Compound  System  Method  Remark  Result
a rearranged form of hydroxylated tetragonal SrTiO3(001), SrO-ended, with OH that bridge two Sr and lattice OH, after adsorbing 6.6 HF per nm²  1.21 nm² cell  r2SCAN+rVV10  a rebuilt layer, which a real surface needn't reach  mean q_Bader(O) before modification, lifted surface O bonded to 1 added H atoms -1.41 e; ⟨q_Bader⟩ after modification, lifted surface O bonded to 1 added H -1.26 e; mean intact O–Sr back-bond length prior to modification for a raised surface O atom that binds 1 added H 2.533 Å; mean d(O–Sr) of intact back bonds after modification (lifted surface O bearing 1 added H) 2.892 Å
GaN (10-10) slab with every top Ga bonded to one OH and every top N to one H, after swapping 1.0 OH/nm² for F  periodic surface cell, 0.99 nm² in area  r2SCAN+rVV10  -  mean Bader charge before modification of surface Ga bonded to 1 F of the added atoms 1.75 e; avg. Bader partial charge, surface Ga carrying 1 added F, after modification 1.79 e; average backbond length to N before the modification for surface Ga bound to 1 of the added F (intact backbonds only) 1.946 Å; d_bb(Ga–N), mean over intact back bonds, after modification, surface Ga bonded to 1 added F 1.932 Å
rearranged bare monoclinic ZrO2(001) after adsorption of 8.4 HBr/nm²  periodic surface cell, 1.07 nm² in area  r2SCAN+rVV10  a rebuilt layer, which a real surface needn't reach  mean Bader charge before modification of surface Zr bonded to 1 Br of the added atoms 2.62 e; avg. Bader partial charge, surface Zr carrying 1 added Br, after modification 2.66 e; average backbond length to O before the modification for surface Zr bound to 1 of the added Br (intact backbonds only) 2.136 Å; d_bb(Zr–O), mean over intact back bonds, after modification, surface Zr bonded to 1 added Br 2.141 Å
initially bare ZrN(100), after adsorbing 4.8 H per nm²  0.84 nm² cell  r2SCAN+rVV10  a rebuilt layer, which a real surface needn't reach  mean Bader charge before modification of surface Zr bonded to 1 H of the added atoms 1.99 e; avg. Bader partial charge, surface Zr carrying 1 added H, after modification 2.15 e; average backbond length to N before the modification for surface Zr bound to 1 of the added H (intact backbonds only) 2.268 Å; d_bb(Zr–N), mean over intact back bonds, after modification, surface Zr bonded to 1 added H 2.280 Å
H-passivated Si0.5Ge0.5(100)-2×1 (1 H/dimer atom) at an added O coverage of 6.5 atoms nm⁻²  periodic surface cell, 1.23 nm² in area  r2SCAN+rVV10  a rebuilt layer, which a real surface needn't reach; one random arrangement of the alloy  mean Bader charge before modification of surface Si bonded to 1 O of the added atoms 0.65 e; avg. Bader partial charge, surface Si carrying 1 added O, after modification 1.50 e